DFT results

r2SCAN ΔSCF on r2SCAN+rVV10 geometries predicts that an N atom (in a molecule with no bond to the surface; bonded to 2 C and Sn; accepting an H bond from N; one of 4 alike) of intact adsorbed Sn(NMe2)4 on β-Si3N4 (0001) with surface densities of 6.0 nm⁻² for NH2 and 6.0 nm⁻² for NH (surface coverage 0.67 nm⁻²) (remark: its lab check passed, but had no case like this) has a core-level N 1s binding energy (from the vacuum level of the adsorbate-free surface, calibrated to one measured line) of 402.93 eV, a core-level N 1s binding-energy shift (relative to the substrate's own line) of 2.51 eV, an initial-state part of the N 1s shift (relative to the substrate's own line) of 2.13 eV and a final-state (screening) part of the N 1s shift (relative to the substrate's own line) of 0.38 eV.